DFT results

SrYScTe4 (P2/m), +1.6% biaxial strain in the (001) plane by DFT-PBEsol → energy relative to the unstrained cell 3.472 meV/atom, mean in-plane stress, positive in tension 0.989 GPa
AlGa5P4Sb2 (Pmm2, #25) by DFT (LDA) (remark: doubtful: it includes the strain energy of another functional's geometry) → formation energy -0.28 eV per atom
WTaSe2Te2 (P-6m2, #187) by DFT-r2SCAN → density of states within about 0.2 eV of the Fermi level 0.640 states/eV per atom
ZrC2 (P6/mmm, #191) by BEEF-vdW → density of states within about 0.2 eV of the Fermi level 0.319 states/eV per atom, mean Fermi velocity 8.038 10⁵ m/s
Cs2SrMgBi2 (P-4m2) by DFT-PBEsol → calculated band gap 0.63 eV
In5Ag (P-62m, #189) by DFT-HSE06 (remark: doubtful: it relaxed to a cell whose proportions differ from the given one's by over 8%) → density of states within about 0.2 eV of the Fermi level 0.378 states/eV per atom
ZnMnLa6N2 (I4/mmm, #139) by DFT-PBEsol (remark: without LO-TO splitting) → highest zone-center phonon 376 cm⁻¹
PtHfSSe3 (P3m1, #156) by DFT (LDA) → calculated smallest direct gap 0.902 eV
alpha-GeTe (R3m), -0.8% biaxial strain in the (10-10) plane by DFT-HSE06 → calculated band gap 0.68 eV; vs expt.: unstrained GeTe (R3m): optical gap 0.5 eV
MnSrGe (P4/nmm, #129), +2% uniaxial strain along [001] by PBEsol+DMFT → largest lasting moment of a d shell in the paramagnet 2.570 μB, largest instantaneous moment of a d shell 3.007 μB
PbNa2GeTe2Se2 (Fmm2, #42) by DFT-r2SCAN → electron effective mass 0.44 electron masses
rock-salt NbC (Fm-3m) by SOGGA → density of states within about 0.2 eV of the Fermi level 0.352 states/eV per atom, mean Fermi velocity 8.307 10⁵ m/s, Drude plasma energy (mean over directions) 7.657 eV, resistivity times mean free path, ρλ (mean over directions) 7.050 10⁻¹⁶ Ω m²